DFT results

| compound | symmetry | system | functional | remark | ΔBE(Zr 3d) vs. defect-free bulk [eV] |
|---|---|---|---|---|---|
| monoclinic ZrO2 | P21/c | vacancy of O, charge 0, on the O site with 4 Zr at 2.15 to 2.27 Å, atom: Zr with 6 O at 2.05 to 2.26 Å, 2.2 Å from the defect | HSE06 ΔSCF on r2SCAN geometries | such values missed their lab check, which had only other elements | -1.08 |